Calculated properties

compound, symmetry, functional, result
lanthanum fluoride (LaF3), "P63/mmc, hexagonal", the RPA on two polymorphs, random phase approximation correction to the energy above the starting structure 0.0 meV/atom; energy with respect to the starting phase in the random-phase approximation 0.0 meV/atom; lowering of the energy above the initial structure by the random-phase approximation (RPA) 0.0 meV/atom
tellurite (tellurium dioxide), -, the RPA on two polymorphs, random phase approximation correction to the energy above the starting structure 0.0 meV/atom; energy with respect to the starting phase in the random-phase approximation 0.0 meV/atom
orthorhombic niobium oxyphosphate, "Pnma, orthorhombic", the RPA on two polymorphs, random phase approximation correction to the energy above the starting structure 0.0 meV/atom; energy with respect to the starting phase in the random-phase approximation 0.0 meV/atom
post-aragonite barium carbonate, -, the RPA on two polymorphs, random phase approximation correction to the energy above the starting structure 0.0 meV/atom; energy with respect to the starting phase in the random-phase approximation 0.0 meV/atom